Within HSE06 hybrid DFT, a Cl_O center (site 1 of 6) in monoclinic NbTaO5 [C2] (1 in 20) (remark: doubtful: a missing or small moment may come from starting with too little spin, or none) is found to have a calculated widest gap near the Fermi level of 3.853 eV and a calculated gap between filled and empty levels of 0.000 eV. Within PBEsol+D3(BJ), the (010) face of monoclinic TlKO [C2/m] (7.2 Å film) is found to have an ionization energy of 3.39 eV. A Va_Rh^{×} center (site 1 of 4) in tetragonal ZnCo2Rh9 [P4/mmm] (48-atom cell) was studied in r2SCAN meta-GGA, where its density of states within about 0.4 eV of the Fermi level equals 1.054 states/eV per atom, its spin polarisation near the Fermi level equals -25.75 %, its net spin moment of the cell equals 31.82 μB and its largest spin moment on one atom equals 2.259 μB. Within MACE-MPA-0 (machine-learned potential), monoclinic Zn2NiCuGe [P2/m] is found to have a volume of 14.5 Å³ per atom. Within SevenNet-l3i5 (machine-learned potential), the (101) face of tetragonal WHf2Si2 [P4/mbm] (13.0 Å film) is found to have a surface energy of 2.32 J/m². Within HSE06+D3, Ti3Br5Cl [Cm] is found to have an energy of mixing from TiCl2 and TiBr2 in the R3m structure of 4.067 meV/atom. An Ag_In center in tetragonal In2Ru [P4/mmm] (1 in 16) was studied in r2SCAN meta-GGA, where its substitution energy equals 0.85 eV. Within optB86b-vdW, tetragonal InAgSiSe4 [I-4] (remark: doubtful: it includes the strain energy of another functional's geometry) is found to have a formation energy of -0.39 eV per atom. A neutral Y vacancy (11-fold site) in Y6Ga2Al [P-62m] (27-atom cell) was studied in HISS, where its density of states within about 0.4 eV of the Fermi level equals 0.772 states/eV per atom. orthorhombic Li3PTe4 [Pmn21] was studied in DFT (PBEsol), where its density equals 4.101 g/cm³, its mean distance to the nearest neighbour equals 2.555 Å, its lattice constant a equals 8.799 Å, its lattice constant b equals 7.228 Å, its lattice constant c equals 7.159 Å and its mean distance from Te to its nearest neighbour equals 2.470 Å. A Va_N^{×} center in hexagonal InHf4MgN2 [P-6m2] (32-atom cell, from the pure elements) was studied in HSE06 hybrid DFT (remark: doubtful: it includes the strain energy of another functional's geometry), where its formation energy equals 4.19 eV. Within r2SCAN+SOC, Cu substituting for Au (next to 6 Al and 4 Au) in Au3Al2 [Pnma] (1 in 24) (remark: doubtful: it includes the strain energy of another functional's geometry) is found to have a substitution energy of 0.67 eV. A neutral Co-on-Si antisite in Co7Ge2Si2 [P-6m2] (33-atom cell, from the pure elements) was studied in PET-OMat-S (machine-learned potential), where its formation energy equals 1.89 eV. rhombohedral Sn6AuNi3 [R-3m] was studied in MACE-MPA-0 (machine-learned potential), where its elastic constant C44 equals 38.09 GPa, its Poisson's ratio (Hill average) equals 0.326, its longitudinal speed of sound in a polycrystal equals 3.769 km/s, its transverse speed of sound in a polycrystal equals 1.913 km/s and its elastic Debye temperature equals 232.9 K. Within r2SCAN meta-GGA, tetragonal Rh4Sc4Y5 [I4/m] is found to have a density of states within about 0.4 eV of the Fermi level of 0.938 states/eV per atom. Within DFT (PBEsol), tetragonal Pt9Mn2Hf [P4/mmm] is found to have a formation energy of -0.57 eV per atom. A La_Ru^{×} center in tetragonal RuNiLaGe2 [I-4m2] (25-atom cell) was studied in r2SCAN+rVV10, where its density of states within about 0.4 eV of the Fermi level equals 0.499 states/eV per atom. hexagonal AuTi4C2As [P-6m2] was studied in HSE06 hybrid DFT (remark: doubtful: it includes the strain energy of another functional's geometry), where its formation energy equals -0.88 eV per atom. A neutral Pt-on-Se antisite in HfPtS2Se2 [P-3m1] (24-atom cell) was studied in HSEsol, where its calculated widest gap near the Fermi level equals 0.796 eV and its calculated gap between filled and empty levels equals 0.796 eV. Within DFT-LDA, Ga4Al2P3As3 [Pm] is found to have a calculated widest gap near the Fermi level of 1.051 eV and a calculated gap between filled and empty levels of 1.051 eV. A Cr_Co center in double perovskite CoSr2TeO6 (1 in 4) was studied in r2SCAN meta-GGA, where its lattice constant a equals 5.637 Å, its lattice constant b equals 5.596 Å, its lattice constant c equals 9.746 Å, its mean distance from the doped site to its 6 nearest neighbours equals 2.021 Å and its change in volume per atom equals -0.153 %. Within DD-r2SCANH, an As_W center (site 2 of 2) in monoclinic tungstia [P21/c] (1 in 8) is found to have a calculated widest gap near the Fermi level of 2.478 eV and a calculated gap between filled and empty levels of 0.000 eV. As measured, undoped WO3 (P21/c) has a band gap of 2.8 eV (approximate). The (11-20) surface of Ru6Pt [R-3m] (5.4 Å film) was studied in optB88-vdW, where its calculated band gap equals 0.00 eV. A Ga_Si center (site 2 of 2) in tetragonal HgMgSi2As4 [I-4] (1 in 16) was studied in DFT (PBEsol), where its substitution energy equals 0.31 eV.